Computed values

| Crystal | Symmetry | Case | Theory | Remark | Equilibrium activation energy for diffusion by the Ta vacancy mechanism, relative to its most stable site (Ta-rich limit) [eV] | Q (V_Ta mechanism, equilibrium, N-rich, from the most stable site) [eV] |
|---|---|---|---|---|---|---|
| hexagonal tantalum(III) nitride | P-62m, #189 | solute Ca atoms, chemical potentials bounded by the elemental phases or spontaneous vacancy formation, competing compounds not considered | r²SCAN | this method missed its lab check; may not be converged with the cell's size; this route is in doubt | 7.02 | 4.32 |